Calculated properties

Q: What does r²SCAN+U shifted to the HSE06 gap give for K2CoCl2F2 (C2/m)?
A: The onset of direct absorption at 1 per μm is 5.89 eV, the calculated onset above band gap is 1.11 eV, the onset of direct absorption at 10 per μm is 6.64 eV, the direct absorption at 589 nm is 0.00 per μm and the efficiency of an ideal solar cell 0.5 μm thick by direct absorption is 0.0 %.

Task: estimate the r²SCAN+rVV10 result for C13H9ClN2O2S (P-1).
Answer: electron mass (at 5° from the normal to the ac plane) 2.5 m_e and electron mass (at 4° from [101]) 15 m_e